Q: What does ωB97M-V/SMD//B3LYP-D4 give for the first intermediate in the aqueous cleavage of the In-O bond of In(OH)2(H2O)-OSi(OH)3 (a cluster model of a silicate of In) by HF with H3O⁺ (3 further explicit waters, etchant at 1 mol/L, its parts already together, a path on which the metal first binds the new group; at this point: with the bond whole and a new group other than water on the metal)?
A: The In–O(leaving group) Wiberg bond index is 0.41, the intrinsic atomic orbital (IAO) charge on the In center is 1.65 e, the leaving O atom charge (IAO) is -1.04 e and the WBI of the newly formed In–F bond is 0.46.